First-principles data

Ba3MnSb2O9 (C2/c) by r²SCAN+U => D_calc 6.41 g/cm³, decomposition energy ΔE_d (compound minus competing phases) -29 meV atom⁻¹
C11b FeAl2 by r²SCAN => D_calc 4.81 g/cm³, decomposition energy ΔE_d (compound minus competing phases) -21 meV atom⁻¹, E_coh 4.21 eV/atom, density of states at the Fermi energy 0.01 per eV per atom
Ba2Mg3H10 (C2/m) by r²SCAN => D_calc 3.12 g/cm³, decomposition energy ΔE_d (compound minus competing phases) -2 meV atom⁻¹, E_coh 2.64 eV/atom
sodium zinc orthosilicate (Pc) by r²SCAN => D_calc 3.39 g/cm³, decomposition energy ΔE_d (compound minus competing phases) -19 meV atom⁻¹, E_coh 4.80 eV/atom [measured: density 3.4 g/cm³ (single crystal)]
AgGe2Te3 (Immm) by r²SCAN+rVV10 => D_calc 6.97 g/cm³, decomposition energy ΔE_d (compound minus competing phases) 24 meV atom⁻¹, E_coh 3.16 eV/atom, density of states at the Fermi energy 0.41 per eV per atom
TiPo (P63/mmc) by r²SCAN => D_calc 8.14 g/cm³, decomposition energy ΔE_d (compound minus competing phases) 141 meV atom⁻¹, E_coh 3.81 eV/atom, density of states at the Fermi energy 0.69 per eV per atom
Gd2PtAl6Si4 (R-3m) by r²SCAN => D_calc 5.11 g/cm³, decomposition energy ΔE_d (compound minus competing phases) -16 meV atom⁻¹, E_coh 4.73 eV/atom, density of states at the Fermi energy 0.23 per eV per atom
Ga2AlN3 (Cmc21) by r²SCAN => D_calc 5.22 g/cm³, decomposition energy ΔE_d (compound minus competing phases) 1 meV atom⁻¹, E_coh 4.92 eV/atom
Mn5Co6Ga (Cmmm) by r²SCAN => D_calc 8.45 g/cm³, decomposition energy ΔE_d (compound minus competing phases) 53 meV atom⁻¹, E_coh 4.09 eV/atom, density of states at the Fermi energy 0.59 per eV per atom
ScPtAl (Pnma) by r²SCAN => D_calc 8.47 g/cm³, decomposition energy ΔE_d (compound minus competing phases) -94 meV atom⁻¹, E_coh 5.66 eV/atom, density of states at the Fermi energy 0.43 per eV per atom
BaSr4 (R-3m) by r²SCAN => D_calc 2.74 g/cm³, E_coh 1.85 eV/atom, density of states at the Fermi energy 1.00 per eV per atom
Sr2Cu2ZnO2S2 (I4/mmm) by PBEsol => D_calc 5.61 g/cm³, decomposition energy ΔE_d (compound minus competing phases) 73 meV atom⁻¹
Ag2TcCl6 (R-3) by r²SCAN+rVV10 => D_calc 4.33 g/cm³, decomposition energy ΔE_d (compound minus competing phases) -30 meV atom⁻¹, E_coh 3.20 eV/atom
V6NiGe (Pm-3) by r²SCAN => D_calc 7.03 g/cm³, decomposition energy ΔE_d (compound minus competing phases) 32 meV atom⁻¹, E_coh 4.82 eV/atom, density of states at the Fermi energy 1.00 per eV per atom
NaSn4S8 (F-43m) by r²SCAN+rVV10 => D_calc 4.06 g/cm³, decomposition energy ΔE_d (compound minus competing phases) 71 meV atom⁻¹, E_coh 3.62 eV/atom, density of states at the Fermi energy 0.25 per eV per atom
V2CAs MAX phase by r²SCAN => D_calc 6.66 g/cm³, decomposition energy ΔE_d (compound minus competing phases) 14 meV atom⁻¹, E_coh 5.56 eV/atom, density of states at the Fermi energy 0.59 per eV per atom [measured: density 6.63 g/cm³ (theoretical density from lattice parameters)]